At the r²SCAN level, a neutral iridium interstitial (Irᵢ) in SrNbIr₂Al (I4̄m2) (25 atoms/cell) shows an average DOS within approximately ±0.4 eV of the Fermi level of 0.623 states/eV per atom.
At the HSE level, CoRhF₆ (R3̄) shows a magnetization M of 0.50 μ_B/atom.